Q: What does HSE06 give for (11-21)-oriented Er3Si5 contact on (001)-oriented silicon, with nitrogen substituted for silicon at the interface (1.69×10¹⁴ cm⁻²) (remark: another sort of site lies lower; the reference site may not be converged; a lone dopant may differ; an idealized interface; the same calculation in r2SCAN failed its lab check)?
A: The interfacial segregation energy (Si bulk reference) is -2.49 eV, the segregation energy from bulk Er3Si5 is -0.81 eV and the partition energy in Er3Si5 relative to Si is -1.68 eV.

Q: What does r2SCAN with HSE06 band edges give for RhIn on AlP(001) (remark: this method failed its lab check)?
A: The n-type Schottky barrier height is 0.87 eV and the p-type Schottky barrier height is 1.39 eV.

Q: What does r2SCAN+rVV10 give for hexagonal AlN(10-10)/cubic Fe(110) (remark: an idealized interface; this method failed its lab check)?
A: The inverse interfacial capacitance density at fixed ionic positions is -1.5 m²/F and the interface contribution to EOT (frozen ions) is -0.5 angstrom.

Task: estimate the r2SCAN+rVV10 with dielectric-dependent hybrid r2SCAN band edges result for cubic Si(110) on top of tetragonal CuGaSe2(110) (remark: this method missed its lab check).
Answer: conduction band offset (Si relative to CuGaSe2) -0.05 eV